Calculated properties

Task: estimate the MS0 result for C2H6Hg in P21/c (at 0.5 GPa).
Answer: calculated band gap 4.6 eV

Task: estimate the HSE06 result for C6H16I2N2Pd in C2/c (at 4 gigapascals).
Answer: calculated band gap 2.7 eV

Task: estimate the r²SCANh result for F8 Lu1 Sr1 Y1 in C2/c.
Answer: calculated band gap 8.8 eV

Task: estimate the HSE06 result for CdLa2MnO6 in R3 (R3 order with 43% unlike pairs).
Answer: calculated band gap 3.7 eV

Q: What does PBEsol+U give for C2 Ni1 O6 Pb1 in R-3m (at 7.5 gigapascals)?
A: The calculated band gap is 2.7 eV.

Task: estimate the PBEsol result for Bi2 I1 S4 Sc1 in C2/m.
Answer: calculated band gap 1.5 eV

Task: estimate the HSE06 result for Ge1 Sn1 Te3 in P-31m (under biaxial strain of -1% in the (0001) plane).
Answer: calculated band gap 0.0 eV

Q: What does PBEsol give for Mg2 O6 Ti1 Zr1 in R3?
A: The calculated band gap is 3.7 eV.

Q: What does PBEsol give for Ir1 Nb2 O8 Ru1 in Imm2?
A: The calculated band gap is 0.0 eV.

Task: estimate the HSE06 result for Mn4 Ni5 in I4/mmm (under biaxial strain of +3% in the (001) plane) (remark: not the ground state).
Answer: calculated band gap 0.0 eV

Q: What does HSE06 give for La4Ag3Au in P4/mmm (at 4 GPa)?
A: The calculated band gap is 0.0 eV.

Q: What does DD-RSH-CAM give for CIN in R3m?
A: The calculated band gap is 7.6 eV.